* C$_{5}$Sc$_{8}$Si (#82): hybrid DFT (HSE06) enthalpy of mixing ΔH$_{mix}$ from the I$\bar{4}$3d end members Sc$_{4}$C$_{3}$ and Sc$_{4}$Si$_{3}$ 121.3 meV/atom